Calculated properties

formula & case & theory & remark & adsorption energy (negative if bound) [eV] \\
\hline
C2H2 adsorbed on silanol-terminated α-cristobalite SiO2(101), 4.9 single (non-geminal) silanols per nm² & non-dissociative adsorption, θ = 0.61 nm⁻² & rev-vdW-DF2//r2SCAN+rVV10 & the same calculation in r2SCAN+rVV10 missed its lab check; at best metastable, as a reacted form is lower in r2SCAN+rVV10 & -0.31 \\